Simulation summary

With r2SCAN ΔSCF on r2SCAN+rVV10 geometries, we obtain for a Cl atom (in Cl4W; bonded to W, and to 2 Co of the surface; Cl-W 2.40 Å, Cl-surface Co 2.53 to 2.61 Å) of reacted WCl6 (split into Cl4W (on Co) and 2 × Cl (on Co)) on clean (0001) surface of cobalt (surface coverage 1.19 nm⁻²) (remark: its lab check passed, but had no case like this; other products may be lower) a core-level Cl 2p3/2 binding energy (from the Fermi level, calibrated to one measured line) of 198.65 eV.

Calculations on W on Ga's site in zinc-blende GaP (F-43m) (charge +1, spin 1, about Td symmetry, nucleus: P with 4 Ga at 2.35 to 2.37 Å, 5.94 Å from the atom with the most spin, mean of 12 alike) with HSE (remark: the isotropic part lacks core polarization) yield a principal ³¹P hyperfine value (smallest in size) of 2.79 MHz, a principal ³¹P hyperfine value (middle in size) of 2.95 MHz and a principal ³¹P hyperfine value (largest in size) of 4.90 MHz.

Calculations on the reaction MoH2(EtCp)2* + H* → MoH(EtCp)2* + H2* on Mo(110) precovered with 9.1 H per nm² (supercell area of 1.75 nm²) with r2SCAN+rVV10//rev-vdW-DF2 (remark: the same calculation in rev-vdW-DF2 missed its lab check on clean surfaces' barriers; an adsorbate's ring lies on the surface, and has nearly left its metal; the barrier may be too high, as the path starts above the reactants' lowest state) yield an activation barrier from the separately adsorbed reactants of 2.67 eV.

Calculations on the H_i–Mg_Al pair in θ-Al2O3 (C2/m) (charge -1, spin 1/2, on the Al site with 6 O at a mean 1.93 Å, about C1 symmetry, nucleus: O with 3 Al at 1.76 to 1.82 Å, 2.52 Å from the atom with the most spin) with HSE (remark: this charge is never the stable one) yield a net p spin on the atom (in its PAW sphere) of 0.030 electrons.

With r2SCAN+rVV10, we obtain for the band of the bend of OH bonded to two Hf (the 4th highest in wavenumber of 5 such; one mode per cell) at the reacting site after the step O-H* + O-HfCl3* → (O)2HfCl2* + HCl (earlier: HfCl4 binds at O-H and loses Cl as HCl) on HfO2 (amorphous, surface OH: 6.7 nm⁻²) (1.2 nm² surface cell) (remark: not checked against measurements; one small patch, and a learned potential made the glass; the product may have lower forms) an infrared intensity (per cell, field normal to the surface) of 8.1 km/mol.

With CCSD(T)//ωB97X-D3(BJ), we obtain for the ligand-exchange channel of the gas-phase RhCl3 + SiH3N(CH3)2 reaction leading to Rh(N(CH3)2)Cl2 + SiH3Cl (remark: not checked against measurements; the saddle lies below the separated products; a ground state's spin is unsure; part of the path wasn't followed, so the barrier may be higher; its basis overbinds saddles with such heavy atoms, so the barrier is probably too low) a transition-state enthalpy at 298 K (relative to the separated reactants, singlet path) of -125.1 kJ/mol.

With PBEsol on HSE06 geometries, we obtain for Ge on Zr's site next to a vacancy of O in monoclinic ZrO2 (P21/c) (charge -1, spin 1/2, on the O site with 3 Zr at a mean 2.09 Å, about C1 symmetry, nucleus: Zr with 6 O at 2.03 to 2.19 Å, 3.5 Å from the atom with the most spin) (remark: the isotropic part is numerically unsure by about 3 MHz; the isotropic part lacks core polarization) an isotropic ⁹¹Zr hyperfine coupling a of -28.0 MHz.

With rev-vdW-DF2, we obtain for the band of the torsion of OH bonded to Si (one mode per cell) at the reacting site after the step O-H* + Mo(NMe2)4 → O-Mo(NMe2)3* + HNMe2 on α-cristobalite SiO2(101) surface with 4.9 single silanol groups per nm² (1.6 nm² surface cell) (remark: such values missed their lab check in r2SCAN+rVV10; the product may have lower forms) a harmonic wavenumber of 855 cm-1.

Calculations on an O atom (bonded to 2 In and 1 Ga; 3.90 Å from the defect) at interstitial H (charge -1; as H on metal; nearest metals Ga at 1.5 Å, Ga at 2.7 Å, Ga at 2.8 Å, Ga at 3.2 Å and Zn at 3.3 Å) in low-density non-crystalline InGaZnO4 (mass density 5.53 g/cm³) with r²SCAN (remark: not checked against measurements; a learned potential made the glass; usually not the lowest form at this charge; includes a lasting rearrangement of the glass; without the cell's charged background, about 0.2 eV higher per unit of positive charge; with the core hole its sign may differ) yield an initial-state O 1s binding-energy shift (relative to its element's mean in the defect-free film) of -0.27 eV and an initial-state O 1s binding-energy shift (relative to the same atom without the defect) of 0.15 eV.

With RPBE at r2SCAN's lattice, we obtain for the C_i–Sn_C pair in cubic C (Fd-3m) (charge -1, Cs symmetry, local vibrational mode: the 3rd highest of 5 found about its light atoms, mostly of atoms other than the defect's C) (remark: the defect has a further local mode, which wasn't calculated) a harmonic wavenumber of 1497 cm-1.

Calculations on the breakup of adsorbed BOC(CF3)(CHC(CF3)(O)) into surface-bound hfac and one B adatom on the rhodium (100) surface (hfac: hexafluoroacetylacetonate) with r2SCAN+rVV10//rev-vdW-DF2 (remark: not checked against measurements) yield a reaction energy (each species adsorbed separately) of 0.06 eV.

With r²SCAN, we obtain for a free-standing 0.63 nm diameter [100] nanowire of Cu3Al (Pmmn) (with the a axis shorter than b, 11 atoms per repeat, as Al3Cu8) a mean change in bond length on relaxing from the ideal cut of -2.5 % and a largest distance between nuclei across the wire of 5.1 Å.